{"compound": "TiIrGe", "space_group": "P-62c, #190", "method": "HSE06", "density of states within about 0.4 eV of the Fermi level [states/eV per atom]": 0.241}
{"compound": "La2CuZn4Al3", "space_group": "P-4m2, #115", "method": "BLYP", "density of states within about 0.4 eV of the Fermi level [states/eV per atom]": 0.500}